Relaxed structures from a DFT study of Al on Si's site at the perfect screw dislocation in SiC (F-43m)

They can include metastable forms and reference structures, such as a clean host or a free molecule. Learned potentials proposed many of the starting structures, and made any amorphous part.

The defect in the dipole's cell (AlC288Si287, net moment 1 μB), relaxed in r2SCAN:
576
Lattice="16.3671 -15.1168 1.5399 15.8743 15.1168 -1.5401 0 0 12.3218" pbc="T T T"
Si 23.152 7.868 -0.743
C 10.64 7.191 -0.573
C 21.359 7.272 -0.584
Si 10.642 5.308 -0.522
Si 12.422 7.831 -0.466
Si 19.551 10.424 -0.457
C 14.235 4.708 -0.382
C 19.58 4.758 -0.433
Si 16.009 5.357 -0.375
C 16 7.243 -0.409
Si 17.779 7.89 -0.436
C 12.421 9.715 -0.437
C 17.771 9.779 -0.395
Si 14.194 10.364 -0.364
Si 14.262 2.822 -0.273
C 14.178 12.25 -0.251
Si 15.938 12.909 -0.219
C 10.921 -0.392 0.047
Si 31.341 0.304 0.026
Si 23.098 0.4 -0.039
C 15.882 14.795 -0.022
Si 4.424 0.37 0.069
C 19.742 -2.814 0.287
Si 10.875 -2.281 0.295
C 4.375 2.25 0.298
Si 27.687 2.777 0.331
Si 21.516 -2.179 0.352
C 25.906 2.111 0.423
C 9.126 -2.991 0.524
Si 6.148 2.872 0.501
C 23.394 -5.35 0.647
Si 9.093 -4.819 0.603
C 6.143 4.758 0.579
Si 24.061 5.34 0.701
C 24.063 7.227 0.743
C 7.283 -5.365 0.844
Si 7.937 5.347 0.81
C 7.942 7.236 0.762
Si 25.19 -4.751 0.874
C 25.195 -2.877 0.888
C 22.261 4.773 0.929
Si 9.735 7.839 0.921
Si 22.254 2.909 1.003
Si 20.462 7.905 0.992
C 20.46 9.796 1.038
Si 5.422 -2.136 1.146
C 8.27 -0.461 1.121
C 9.804 2.146 1.072
C 11.551 4.686 1.064
Si 13.331 5.328 1.132
Si 18.684 5.382 1.115
C 13.322 7.214 1.093
C 18.679 7.269 1.087
Si 15.1 7.86 1.132
Si 11.519 10.346 1.088
C 3.651 -2.8 1.204
Si 26.939 -2.276 1.204
C 20.49 2.246 1.219
Si 11.575 2.798 1.176
C 16.908 4.735 1.175
C 15.091 9.747 1.169
Si 16.866 10.397 1.171
C 15.163 2.193 1.306
Si 16.929 2.848 1.283
C 16.84 12.283 1.286
C 26.829 -0.392 1.48
C 18.745 -0.296 1.534
Si 9.947 0.268 1.461
Si 15.223 0.306 1.509
Si 20.479 0.356 1.455
C 13.471 -0.351 1.555
C 5.319 -0.256 1.578
Si 1.754 0.339 1.552
Si 28.649 0.271 1.558
Si 13.515 -2.237 1.745
C 15.411 -12.925 1.752
Si 17.177 -12.268 1.774
C 17.072 -2.837 1.762
Si 18.837 -2.182 1.773
C 28.6 2.156 1.817
Si 3.477 2.878 1.84
C 17.153 -10.382 1.878
Si 13.574 -9.797 1.918
Si 18.929 -9.735 1.938
Si 15.343 -7.26 1.918
C 15.33 -5.373 1.88
Si 17.104 -4.723 1.876
C 11.751 -2.89 1.851
C 11.791 -10.446 1.986
C 13.563 -7.909 1.955
C 18.92 -7.85 1.962
C 20.689 -5.327 2.003
Si 11.761 -4.774 1.958
C 22.395 -2.803 1.975
Si 8.18 -2.249 2.01
Si 9.982 -7.289 2.124
Si 20.702 -7.21 2.055
C 9.983 -5.41 2.123
Si 22.475 -4.685 2.11
Si 6.998 0.447 2.106
C 7.053 2.311 2.094
Si 24.984 2.793 2.101
C 24.978 4.687 2.169
Si 23.155 7.876 2.337
Si 6.376 -4.697 2.447
C 8.858 4.703 2.423
C 26.105 -5.397 2.454
C 6.385 -2.795 2.541
Al 24.258 -2.288 2.483
Si 23.104 0.402 2.539
C 23.18 2.286 2.502
Si 8.859 2.81 2.491
Si 21.362 5.388 2.508
C 10.636 7.212 2.507
C 21.363 7.272 2.497
C 19.582 4.758 2.648
Si 10.644 5.321 2.557
Si 12.42 7.84 2.614
Si 17.778 7.888 2.644
C 12.414 9.726 2.644
Si 19.549 10.419 2.623
C 27.878 -2.887 2.737
C 14.231 4.703 2.698
Si 16.007 5.353 2.705
C 16 7.24 2.671
C 17.77 9.775 2.684
Si 14.19 10.37 2.717
Si 2.73 -2.176 2.81
Si 29.641 -2.239 2.844
C 12.48 2.16 2.779
C 17.829 2.224 2.844
Si 14.254 2.815 2.809
Si 19.595 2.874 2.757
C 14.168 12.257 2.831
Si 15.933 12.912 2.863
C 29.595 -0.351 3.044
C 21.419 -0.264 3.024
Si 12.532 0.279 3.044
Si 17.87 0.336 3.043
C 10.729 -0.376 3.132
C 2.632 -0.292 3.059
C 16.124 -0.323 3.077
Si 31.349 0.307 3.086
Si 4.367 0.361 3.142
C 15.87 14.798 3.062
Si 26.1 0.276 3.168
C 18.078 -12.891 3.291
Si 14.503 -12.304 3.326
C 14.414 -2.867 3.301
Si 16.176 -2.209 3.269
C 14.476 -10.415 3.434
Si 16.254 -9.763 3.427
C 18.008 -5.341 3.443
Si 14.435 -4.752 3.412
C 19.746 -2.803 3.385
Si 10.832 -2.252 3.375
Si 21.518 -2.148 3.411
C 4.373 2.252 3.378
Si 27.71 2.801 3.424
C 19.83 -10.355 3.486
C 16.242 -7.876 3.459
Si 12.668 -7.287 3.514
Si 18.022 -7.228 3.486
C 12.662 -5.402 3.483
Si 19.788 -4.694 3.5
C 25.936 2.161 3.53
Si 10.893 -9.811 3.573
Si 21.61 -9.72 3.623
C 10.887 -7.929 3.619
C 21.609 -7.837 3.629
C 9.044 -2.821 3.6
Si 6.137 2.928 3.592
C 23.405 -5.334 3.724
Si 9.063 -4.745 3.68
C 24.402 -0.281 3.684
C 6.139 4.789 3.666
Si 23.401 -7.227 3.782
Si 24.058 5.337 3.78
C 7.942 7.245 3.843
C 24.062 7.226 3.819
C 7.279 -5.348 3.925
Si 7.941 5.355 3.89
Si 25.217 -4.772 3.963
C 22.265 4.748 4.012
Si 9.735 7.843 4.014
C 25.289 -2.932 4.096
Si 22.268 2.861 4.102
C 11.546 4.677 4.142
Si 20.458 7.903 4.071
C 20.453 9.789 4.119
Si 5.423 -2.158 4.224
C 9.785 2.119 4.174
Si 13.328 5.323 4.211
Si 18.682 5.381 4.195
C 13.321 7.212 4.171
C 18.677 7.266 4.167
Si 15.1 7.86 4.21
C 15.093 9.747 4.247
Si 11.52 10.348 4.181
C 3.651 -2.81 4.282
Si 27.015 -2.271 4.304
C 20.494 2.245 4.301
Si 11.565 2.783 4.262
C 16.908 4.735 4.254
Si 16.868 10.398 4.25
C 15.163 2.193 4.383
Si 16.929 2.848 4.362
C 16.843 12.286 4.364
Si 20.537 0.365 4.534
C 13.469 -0.355 4.603
C 27.062 -0.38 4.579
C 5.26 -0.29 4.634
C 18.776 -0.288 4.614
Si 1.752 0.34 4.643
Si 15.219 0.305 4.572
Si 28.754 0.285 4.645
Si 6.98 0.42 4.621
Si 9.9 0.243 4.718
C 15.413 -12.923 4.829
C 17.077 -2.831 4.848
Si 13.511 -2.24 4.813
Si 17.18 -12.267 4.852
C 11.747 -2.896 4.908
Si 18.843 -2.173 4.862
C 28.629 2.169 4.899
Si 3.476 2.877 4.923
C 17.156 -10.38 4.958
Si 13.581 -9.788 5.002
Si 18.932 -9.733 5.018
C 13.568 -7.902 5.038
C 18.925 -7.847 5.042
Si 15.346 -7.255 5
C 15.333 -5.369 4.963
Si 11.76 -4.778 5.026
Si 17.109 -4.719 4.959
C 11.801 -10.43 5.072
Si 20.708 -7.208 5.135
C 20.701 -5.321 5.083
C 22.493 -2.803 5.087
Si 9.981 -7.291 5.186
C 9.98 -5.411 5.171
Si 22.49 -4.695 5.201
C 24.397 -0.42 5.228
C 7.043 2.243 5.152
Si 24.961 2.805 5.198
Si 8.173 -2.301 5.267
C 24.97 4.696 5.253
Si 23.152 7.869 5.417
Si 6.366 -4.71 5.535
Si 24.305 -2.279 5.482
C 8.849 4.695 5.501
C 26.102 -5.388 5.564
C 6.367 -2.822 5.643
C 8.263 -0.47 5.606
C 23.163 2.248 5.618
Si 8.839 2.801 5.568
Si 10.642 5.31 5.636
Si 21.359 5.393 5.58
C 10.64 7.195 5.583
C 21.36 7.272 5.573
C 19.581 4.758 5.727
Si 12.423 7.832 5.694
Si 17.779 7.89 5.724
C 12.422 9.717 5.724
Si 19.551 10.424 5.703
Si 19.593 2.873 5.835
C 14.235 4.707 5.778
Si 16.01 5.356 5.785
C 16.001 7.243 5.751
C 17.771 9.779 5.765
Si 14.195 10.365 5.797
C 27.888 -2.887 5.851
Si 2.735 -2.17 5.889
Si 29.646 -2.237 5.943
C 12.498 2.164 5.86
C 17.827 2.224 5.923
Si 14.262 2.821 5.888
C 14.181 12.251 5.913
Si 15.941 12.91 5.944
C 2.662 -0.286 6.144
C 21.376 -0.288 6.128
Si 12.616 0.279 6.121
Si 17.866 0.338 6.114
Si 26.048 0.255 6.077
C 15.885 14.796 6.141
C 10.921 -0.392 6.208
C 29.604 -0.35 6.16
C 16.109 -0.32 6.154
Si 31.35 0.308 6.187
Si 4.424 0.37 6.23
Si 23.083 0.437 6.19
Si 16.17 -2.206 6.348
C 18.077 -12.89 6.373
Si 14.517 -12.292 6.409
C 14.405 -2.861 6.381
C 14.486 -10.407 6.515
Si 16.26 -9.758 6.508
C 16.247 -7.873 6.539
C 18.014 -5.339 6.524
Si 14.431 -4.748 6.493
C 19.768 -2.808 6.463
Si 10.874 -2.281 6.456
Si 21.543 -2.156 6.516
C 4.375 2.25 6.458
Si 27.695 2.788 6.495
C 19.829 -10.354 6.568
Si 12.665 -7.28 6.595
Si 18.026 -7.226 6.566
C 12.655 -5.394 6.564
Si 19.795 -4.695 6.582
C 25.913 2.126 6.591
Si 10.888 -9.802 6.655
Si 21.608 -9.714 6.714
C 10.88 -7.912 6.7
C 21.609 -7.832 6.715
C 9.126 -2.991 6.684
Si 6.148 2.871 6.662
C 6.143 4.757 6.739
C 23.4 -5.336 6.814
Si 9.093 -4.819 6.763
Si 23.402 -7.229 6.869
Si 24.062 5.349 6.864
C 7.942 7.232 6.923
C 24.064 7.233 6.904
C 7.283 -5.364 7.004
Si 7.937 5.343 6.97
Si 25.186 -4.731 7.06
C 25.167 -2.804 7.147
C 22.258 4.789 7.091
Si 9.737 7.831 7.079
C 9.804 2.146 7.232
Si 22.254 2.932 7.174
C 11.552 4.684 7.221
C 18.68 7.269 7.248
Si 20.463 7.905 7.152
C 20.46 9.796 7.198
Si 11.52 10.343 7.249
Si 5.422 -2.137 7.307
C 8.27 -0.462 7.281
Si 11.575 2.796 7.335
C 16.909 4.736 7.335
Si 13.331 5.327 7.291
Si 18.684 5.382 7.275
C 13.323 7.213 7.252
Si 15.101 7.86 7.292
C 15.093 9.746 7.329
Si 16.867 10.396 7.332
C 3.651 -2.8 7.364
Si 26.961 -2.25 7.38
C 20.492 2.251 7.382
Si 16.929 2.849 7.444
C 16.842 12.283 7.447
C 15.163 2.194 7.466
C 26.867 -0.373 7.644
Si 9.946 0.267 7.621
Si 20.481 0.359 7.621
C 13.47 -0.351 7.716
C 5.318 -0.256 7.738
C 18.747 -0.293 7.697
Si 1.756 0.34 7.714
Si 15.223 0.307 7.67
Si 28.666 0.281 7.721
C 15.416 -12.921 7.914
Si 17.181 -12.265 7.935
C 17.079 -2.834 7.923
Si 13.514 -2.236 7.906
Si 18.846 -2.177 7.938
C 17.157 -10.378 8.039
C 15.333 -5.37 8.04
Si 17.109 -4.72 8.037
C 11.751 -2.889 8.012
C 28.607 2.164 7.979
Si 3.477 2.876 8.001
C 11.795 -10.438 8.147
Si 13.578 -9.792 8.08
Si 18.932 -9.732 8.099
C 13.566 -7.905 8.116
C 18.926 -7.845 8.124
Si 15.346 -7.257 8.079
Si 11.762 -4.773 8.118
Si 20.708 -7.205 8.218
C 20.704 -5.315 8.168
C 22.502 -2.788 8.197
Si 8.18 -2.249 8.171
Si 9.983 -7.286 8.285
C 9.983 -5.407 8.284
Si 22.496 -4.691 8.294
Si 6.998 0.446 8.266
C 7.053 2.309 8.255
Si 24.981 2.808 8.273
C 24.98 4.697 8.331
Si 23.155 7.879 8.499
C 26.107 -5.407 8.613
Si 6.377 -4.696 8.607
C 8.858 4.698 8.584
C 6.385 -2.794 8.701
Si 24.3 -2.248 8.731
Si 23.109 0.453 8.669
C 23.173 2.317 8.674
Si 8.858 2.807 8.651
Si 10.645 5.315 8.716
Si 21.36 5.395 8.672
C 10.638 7.201 8.664
C 21.362 7.277 8.66
C 19.581 4.761 8.809
C 15.999 7.24 8.832
Si 12.421 7.835 8.774
Si 17.778 7.888 8.805
C 12.416 9.721 8.802
C 17.77 9.774 8.845
Si 19.549 10.418 8.784
C 27.881 -2.89 8.901
C 12.479 2.161 8.94
Si 19.594 2.877 8.918
C 14.231 4.703 8.859
Si 16.007 5.354 8.866
Si 14.191 10.367 8.877
Si 2.731 -2.176 8.971
Si 29.644 -2.238 9.008
C 17.829 2.226 9.005
Si 14.254 2.815 8.969
C 14.171 12.255 8.991
Si 15.934 12.91 9.024
C 29.599 -0.352 9.207
C 2.632 -0.293 9.222
C 16.124 -0.321 9.238
C 21.431 -0.256 9.186
Si 12.532 0.279 9.205
Si 17.87 0.339 9.204
Si 31.35 0.307 9.249
C 15.868 14.796 9.225
C 10.729 -0.375 9.293
Si 26.07 0.266 9.307
Si 4.366 0.36 9.304
Si 16.176 -2.208 9.428
C 18.079 -12.891 9.453
Si 14.507 -12.3 9.488
C 14.414 -2.866 9.46
C 19.764 -2.799 9.541
Si 10.832 -2.252 9.536
C 4.372 2.25 9.54
C 14.479 -10.412 9.595
C 19.828 -10.357 9.647
Si 16.256 -9.761 9.588
C 16.244 -7.874 9.619
Si 18.024 -7.226 9.647
C 12.663 -5.401 9.644
C 18.012 -5.338 9.603
Si 14.436 -4.751 9.572
Si 21.539 -2.141 9.6
C 24.39 -0.46 9.634
Si 27.7 2.795 9.583
Si 10.895 -9.806 9.734
Si 12.669 -7.285 9.675
Si 19.793 -4.692 9.663
C 25.928 2.144 9.689
Si 21.608 -9.725 9.785
C 10.889 -7.925 9.78
C 21.606 -7.844 9.791
Si 9.064 -4.743 9.841
C 9.044 -2.82 9.761
Si 6.136 2.925 9.753
C 6.138 4.784 9.827
Si 23.398 -7.246 9.948
C 23.403 -5.363 9.894
Si 24.057 5.34 9.942
C 7.942 7.231 10.006
C 24.062 7.228 9.981
C 7.279 -5.346 10.086
Si 25.216 -4.822 10.132
Si 7.94 5.347 10.052
C 25.248 -2.994 10.196
C 22.262 4.755 10.179
Si 9.739 7.823 10.174
Si 20.458 7.904 10.234
C 9.784 2.118 10.336
Si 22.266 2.87 10.261
C 11.545 4.675 10.304
C 13.32 7.211 10.332
C 18.677 7.267 10.329
C 20.453 9.789 10.282
Si 11.517 10.335 10.339
C 3.651 -2.811 10.444
Si 5.424 -2.158 10.385
Si 11.565 2.782 10.424
C 16.907 4.735 10.416
Si 13.328 5.323 10.373
Si 18.682 5.382 10.357
Si 15.1 7.859 10.371
C 15.092 9.746 10.407
Si 16.868 10.397 10.411
Si 26.997 -2.288 10.456
C 15.162 2.193 10.544
C 20.493 2.249 10.462
Si 16.928 2.849 10.523
C 16.843 12.285 10.525
C 27.042 -0.397 10.719
Si 15.218 0.305 10.732
Si 20.538 0.368 10.692
C 13.468 -0.354 10.764
C 5.26 -0.291 10.796
C 18.777 -0.288 10.774
Si 1.751 0.339 10.805
Si 28.737 0.275 10.8
Si 6.98 0.419 10.783
Si 9.9 0.243 10.879
C 15.413 -12.923 10.991
Si 17.179 -12.268 11.013
C 17.075 -2.832 11.003
Si 13.51 -2.24 10.974
Si 18.841 -2.175 11.016
C 17.155 -10.382 11.119
C 15.332 -5.37 11.123
Si 17.106 -4.719 11.118
C 11.747 -2.896 11.069
C 28.621 2.16 11.058
Si 3.475 2.875 11.085
C 11.799 -10.434 11.232
Si 13.578 -9.79 11.162
Si 18.93 -9.736 11.179
C 13.567 -7.904 11.199
C 18.921 -7.851 11.203
Si 15.345 -7.257 11.16
C 20.693 -5.33 11.244
Si 11.76 -4.778 11.186
C 22.477 -2.823 11.25
Si 9.981 -7.29 11.347
Si 20.704 -7.215 11.297
C 9.98 -5.41 11.333
C 24.383 -0.485 11.308
C 7.043 2.242 11.314
Si 24.962 2.793 11.348
Si 22.482 -4.711 11.362
Si 8.173 -2.301 11.429
C 24.968 4.688 11.411
Si 24.301 -2.326 11.623
C 26.109 -5.426 11.716
Si 6.366 -4.71 11.697
Si 8.839 2.8 11.731
C 8.849 4.693 11.664
Si 21.358 5.392 11.743
C 6.367 -2.822 11.804
C 8.263 -0.471 11.768
C 23.165 2.228 11.77
C 27.884 -2.899 11.998
C 12.498 2.164 12.022
Si 19.591 2.874 11.995
Si 2.735 -2.171 12.05
Si 29.639 -2.244 12.098
C 17.825 2.224 12.084
Si 26.015 0.231 12.207
C 29.589 -0.357 12.319
C 2.662 -0.286 12.305
C 16.109 -0.321 12.314
C 21.379 -0.296 12.291
Si 12.615 0.279 12.283
Si 17.865 0.337 12.274
C 18.075 -12.892 12.535
C 14.404 -2.863 12.541
Si 16.169 -2.208 12.506
Si 14.511 -12.298 12.568
C 14.481 -10.412 12.676
C 19.827 -10.357 12.729
Si 16.256 -9.762 12.669
C 16.243 -7.877 12.7
Si 18.021 -7.23 12.727
C 12.654 -5.396 12.725
C 18.006 -5.345 12.683
Si 14.43 -4.75 12.653
Si 19.783 -4.7 12.739
Si 10.886 -9.807 12.814
Si 12.663 -7.283 12.755
Si 21.606 -9.718 12.875
C 10.879 -7.916 12.86
C 21.604 -7.839 12.875
Si 23.398 -7.236 13.028
